Computed values

Calculations on Sc$_4$PAsBi$_2$ (P2/m) (biaxial ε$_∥$ = -2%, (010) plane) with MACE-MPA-0 (machine-learned potential) yield an elastic strain energy of 8.187 meV/atom and a mean in-plane normal stress in the tension-positive convention of -2.942 GPa.